At the PBEsol ΔSCF on r²SCAN+rVV10 geometries level, a surface O atom (bonded to 4 Al; 2.1 Å below the surface's top heavy atom; one of 10 alike) of clean (1-102)-oriented α-Al2O3 surface shows a core-level O 1s binding energy (from the vacuum level, calibrated to one measured line) of 536.25 eV and a core-level O 1s binding-energy shift (relative to the substrate's own line) of 0.12 eV. According to r²SCAN ΔSCF, an O atom (bonded to 3 Al at 1.79 to 1.82 Å; 3.5 Å into the amorphous Al2O3 from the electrode's outer plane) in a stack of a-Al2O3 with W(110) top and bottom electrodes (remark: atoms' shifts narrowly missed their lab check; one small model of the interface; the stack has a lower, rebuilt form; the oxide's binding energies are probably too high) has a core-level O 1s binding energy (from the Fermi level, calibrated to one measured line) of 531.39 eV. At the r²SCAN ΔSCF on r²SCAN+rVV10 geometries level, an O atom (bonded to C, and to Hf of the surface; accepting an H bond from O) of intact adsorbed acetylacetone (enol) on bare (001) surface of monoclinic HfO2 (surface concentration Γ = 0.95 nm⁻²) (remark: its lab check passed, but had no case like this; the surface is metastable, as it has a lower form; at best metastable, as a reacted form is lower; a bond of the surface opens) shows a core-level O 1s binding energy (from the vacuum level of the adsorbate-free surface, calibrated to one measured line) of 537.41 eV, a core-level O 1s binding-energy shift (relative to the substrate's own line) of 1.36 eV, an initial-state part of the O 1s shift (relative to the substrate's own line) of 0.67 eV and a final-state (screening) part of the O 1s shift (relative to the substrate's own line) of 0.69 eV. At the RPBE ΔSCF on r²SCAN+rVV10 geometries level, a surface O atom (bonded to 3 Mo, and to Zr of the adsorbate; 0.1 Å above the adsorbate-free surface's top heavy atom; one of 2 alike) beside reacted ZrCp(NMe2)3 (split into C9H17N2Zr (on Mo and O) and C2H6N (on Mo)) on Mo(110) surface with a 1/2 ML (2×1) oxygen overlayer in threefold sites (surface concentration Γ = 0.89 nm⁻²) (remark: its lab check passed, but had no case like this; other products may be lower) shows a core-level O 1s binding energy (from the Fermi level, calibrated to one measured line) of 530.74 eV. According to r²SCAN ΔSCF on r²SCAN+rVV10 geometries, a surface O atom (bonded to 4 Mg, and to Si of the adsorbate; 0.5 Å above the adsorbate-free surface's top heavy atom) beside intact adsorbed SiCl4 on bare MgO(100) (coverage 0.71 per nm²) (remark: its lab check passed, but had no case like this; a bond of the surface opens) has a core-level O 1s binding energy (from the vacuum level of the adsorbate-free surface, calibrated to one measured line) of 536.07 eV, a core-level O 1s binding-energy shift (relative to the substrate's own line) of 2.20 eV, an initial-state part of the O 1s shift (relative to the substrate's own line) of 2.21 eV and a final-state (screening) part of the O 1s shift (relative to the substrate's own line) of -0.01 eV. At the r²SCAN ΔSCF on r²SCAN+rVV10 geometries level, a surface O atom (bonded to H and Zr; accepting an H bond from N; 0.8 Å above the adsorbate-free surface's top heavy atom) beside intact adsorbed aniline on hydroxylated monoclinic ZrO2(-111), with 4.5 bridging OH per nm² (coverage 0.75 per nm²) (remark: its lab check passed, but had no case like this; a bond of the surface opens) shows a core-level O 1s binding energy (from the vacuum level of the adsorbate-free surface, calibrated to one measured line) of 535.24 eV, a core-level O 1s binding-energy shift (relative to the substrate's own line) of 0.58 eV, an initial-state part of the O 1s shift (relative to the substrate's own line) of -0.50 eV and a final-state (screening) part of the O 1s shift (relative to the substrate's own line) of 1.08 eV. According to r²SCAN ΔSCF on r²SCAN+rVV10 geometries, an O atom (bonded to C and Si, and to Si of the surface) of intact adsorbed Si(OEt)4 on bare Si(100), with buckled dimers (p(2×2)) (coverage 0.85 per nm²) (remark: its lab check passed, but had no case like this; at best metastable, as a reacted form is lower) has a core-level O 1s binding energy (from the vacuum level of the adsorbate-free surface, calibrated to one measured line) of 538.93 eV. According to HSE06 ΔSCF on r²SCAN+rVV10 geometries, a surface O atom (bonded to Ga, Zn and In; 2.1 Å below the surface's top heavy atom) of clean a-InGaZnO4 slab (remark: its lab check passed, but had no case like this; one small patch, and a learned potential made the glass) has a core-level O 1s binding energy (from the vacuum level, calibrated to one measured line) of 536.52 eV and a core-level O 1s binding-energy shift (relative to the substrate's own line) of 0.48 eV. At the RPBE ΔSCF on r²SCAN+rVV10 geometries level, an O atom (bonded to Mo, and to Co of the surface) of intact adsorbed MoO2Cl2 on bare Co(0001) (coverage 1.19 per nm²) (remark: its lab check passed, but had no case like this; partly dissociated, with a bond stretched by over 18%; at best metastable, as a reacted form is lower) shows a core-level O 1s binding energy (from the Fermi level, calibrated to one measured line) of 530.07 eV. At the PBEsol ΔSCF on r²SCAN+rVV10 geometries level, an O atom (bonded to H and C, and to Cu of the surface) of intact adsorbed EtOH on clean Cu(100) (surface concentration Γ = 0.99 nm⁻²) shows a core-level O 1s binding energy (from the Fermi level, calibrated to one measured line) of 532.95 eV. According to r²SCAN ΔSCF on r²SCAN+rVV10 geometries, an O atom (in C6H15O3Si; bonded to C and Si; one of 2 alike) of reacted Si(OEt)4 (split into C6H15O3Si (on Ir and O) and C2H5O (on Ir)) on O-covered Ir(111) (0.25 ML, fcc sites, 2×2) (surface concentration Γ = 0.98 nm⁻²) (remark: its lab check passed, but had no case like this; other products may be lower) has a core-level O 1s binding energy (from the Fermi level, calibrated to one measured line) of 531.38 eV. At the r²SCAN ΔSCF on r²SCAN+rVV10 geometries level, an O atom (bonded to H and P; accepting an H bond from O, donating an H bond to O; one of 2 alike) of intact adsorbed BuPO3H2 on dehydrated a-SiO2 (strained, exposed Si sites, 1.4 free OH nm⁻²) (surface concentration Γ = 0.69 nm⁻²) (remark: its lab check passed, but had no case like this; one small patch, and a learned potential made the glass; the surface is metastable, as it has a lower form; at best metastable, as a reacted form is lower) shows a core-level O 1s binding energy (from the vacuum level of the adsorbate-free surface, calibrated to one measured line) of 539.48 eV, a core-level O 1s binding-energy shift (relative to the substrate's own line) of 1.31 eV, an initial-state part of the O 1s shift (relative to the substrate's own line) of 1.29 eV and a final-state (screening) part of the O 1s shift (relative to the substrate's own line) of 0.02 eV. According to PBEsol ΔSCF on r²SCAN+rVV10 geometries, an O atom (bonded to N) of intact adsorbed N2O on Ru(0001)-p(2×2)-O (θ = 1/4, hcp sites) (surface concentration Γ = 0.99 nm⁻²) (remark: at best metastable, as a reacted form is lower) has a core-level O 1s binding energy (from the Fermi level, calibrated to one measured line) of 533.38 eV. At the RPBE ΔSCF on r²SCAN+rVV10 geometries level, an O atom (in MoO2; bonded to Mo, and to 3 W of the surface; one of 2 alike) of the adsorbed product of the step MoO2Cl* → MoO2* + Cl* (earlier: MoO2Cl2 dissociates at its bond to Cl) on bare W(110) (coverage 0.88 per nm²) (remark: its lab check passed, but had no case like this; the product may have lower forms) shows a core-level O 1s binding energy (from the Fermi level, calibrated to one measured line) of 530.96 eV. According to HSE06 ΔSCF, the mean line of the regular O atoms inside the amorphous SiO2 in a stack of a-SiO2 on (010)-oriented β-Ga2O3 (remark: one small model of the interface; includes this model's interface dipole) has a core-level O 1s binding energy (from the valence band maximum of β-Ga2O3, calibrated to one measured line) of 528.89 eV. At the LAK ΔSCF on r²SCAN geometries level, an O atom (bonded to 3 Al at 1.76 to 1.92 Å; 4.1 Å into the amorphous Al2O3 from the electrode's outer plane) in a stack of amorphous Al2O3 between TiN(001) electrodes (remark: atoms' shifts narrowly missed their lab check; one small model of the interface; the stack has a lower, rebuilt form; the oxide's binding energies are probably too high) shows a core-level O 1s binding energy (from the Fermi level, calibrated to one measured line) of 532.37 eV.